DFT results

CeFe2GeO6 (space group C2/m) by r2SCAN+U → E(VB) − E(VB−1) in the spin channel of the valence-band maximum 0.00 eV
CuRuZr3 (space group Cmcm), 99Ru Mössbauer spectrum by r²SCAN → chemical isomer shift of Ru relative to ruthenium metal 0.23 mm/s, eQV_zz(Ru) 0.09 mm/s, principal EFG component Vzz at the Ru site 1.11 ×10²¹ V/m², Ru-site field-gradient asymmetry parameter 0.23
Zn4MgSr2Si3 (space group P-4m2) by r²SCAN → intensity reflection coefficient at 450 nm 52 %, intensity reflection coefficient at 550 nm 50 %, intensity reflection coefficient at 633 nm 51 %, intensity reflection coefficient at 650 nm 50 %
ReNbSi (space group P-62m) by r²SCAN → K0 262 GPa
AlNb4Sb2 (space group I4/mcm) by r²SCAN → unscreened Drude plasma frequency ħω_p 2.24 eV, unscreened plasma energy (minimum over polarisation directions) 1.32 eV, energy of the lowest plasmon mode 19.18 eV, fraction of incident sunlight absorbed by an opaque specimen 46 %, luminous transmittance T_lum for a 10 nm thin film 19 %, hyperbolic bandwidth 0.00 eV
Ga2InCa4 (space group R-3m) by r²SCAN → Ca 3d projected DOS at the Fermi level (states/eV per Ca atom) 0.24, In 5s projected DOS at the Fermi level (states/eV per In atom) 0.11, In 5p projected DOS at the Fermi level (states/eV per In atom) 0.14, Ga 4s projected DOS at the Fermi level (states/eV per Ga atom) 0.008, Ga 4p projected DOS at the Fermi level (states/eV per Ga atom) 0.74
Sr3RaBr8 (space group I4/mmm) by r2SCAN+rVV10 → energy separation ΔE to the next valence band 0.00 eV
HfCeSr2As4 (space group P2/m) by r2SCAN+rVV10 shifted to the HSE06 gap → RI at 589 nm (along a) 3.04, index of refraction along b at a wavelength of 589 nm 3.31, RI (λ = 589 nm, ⊥ ab plane) 3.27